First-principles data

Within rev-vdW-DF2//r2SCAN+rVV10, the reaction SiH2CH3* + H* → SiH2* + CH4(g) (elimination from an adsorbed fragment; the group's CH3 leaves with the other site's H) at the two atoms of one dimer (Ge-SiH2CH3 and Ge-H) on otherwise H-covered Ge(001)-2×1 (2.56 nm² cell) (remark: not checked against measurements; the path's product lies well above the lowest) is found to have a reverse barrier from the adsorbed products of 1.08 eV.

Within ωB97M-V//r2SCAN+rVV10, the ligand transfer O* + GeF4 → O-GeF3* + F*, which hands F to a top Zn atom (originally bonded to 3 O) on clean w-ZnO(10-10) (1.34 nm^2 surface supercell) (remark: not checked against measurements; a higher saddle may lie on the way; the saddle covers only a later part of the step; the saddle covers only part of the step) is found to have an E_b,rev of 0.48 eV.

The etch step (*Si)SiF3 + Cl(g) → *Si• + SiClF3(g) (Cl• breaking the last Si-Si back bond; once the site has reacted with 2 F2) on Si(111) capped by a monolayer of F, one on each topmost Si (1.15 nm^2 surface supercell) was studied in rev-vdW-DF2//r2SCAN+rVV10 (remark: r2SCAN+rVV10 missed its lab check on barriers; an adsorbed atom starts beneath the surface; its electronic state is in doubt; semilocal DFT tends to lower or remove radicals' barriers), where its reverse barrier from the adsorbed products equals 3.01 eV and its effective activation energy E_a,eff (largest uphill climb from any state to a later one, desorption included) equals 0.31 eV.

a Si-centred dangling bond with O₂Si back-bonds near the interface of SiO2 grown on Si(111) (1.4 Å into the amorphous SiO2 from interface 1, total charge 0, reaction: Si-H + HF → Si-F + H2) was studied in RPBE (remark: one path at one site in one model; the products have a lower arrangement; not checked against measurements), where its E_TS − E_FS equals 1.75 eV and its reaction energy equals -0.78 eV.

The etch step (*Ge)GeCl3 + H(g) → *Ge• + GeHCl3(g) (H• breaking the last Ge-Ge back bond; once the site has reacted with 2 Cl2) on Si0.5Ge0.5(100)-(2×1), with one Cl on each dimer atom (at a site with one Ge that starts bonded to Cl at 2.17, Cl at 2.17, Cl at 2.19 and Ge at 2.57 Å, whose 2.57 Å bond breaks, 1.22 nm² cell) was studied in r2SCAN+rVV10 (remark: this method missed its lab check on barriers; a lower path may exist; includes the strain of a crowded layer; may include the relief of strain in an etched pit; one random arrangement of the alloy; semilocal DFT tends to lower or remove radicals' barriers), where its reverse barrier from the adsorbed products equals 3.42 eV.

Within rev-vdW-DF2//r2SCAN+rVV10, the etch step (*O)3SiF + HF(g) + NH3(g) → (*O)2SiF2 + *OH + NH3(g) (HF breaking the Si-O back bond, with NH3 as the proton's relay) on SiO2 (amorphous, free surface OH: 1.4 nm⁻²) (Si site, starting coordination 1 F (1.58 Å) + 3 O (1.63, 1.63, 1.65 Å), rupture of the 1.65 Å bond, lateral cell area 1.45 nm²) (remark: r2SCAN+rVV10 missed its lab check on barriers; a barrierless path may exist; a higher saddle may lie on the way; one patch of a glass that a learned potential made; one site of one small amorphous model; the saddle covers only a later part of the step; the saddle covers only part of the step; the surface is metastable, as it has a lower form) is found to have a reverse barrier from the adsorbed products of 1.03 eV.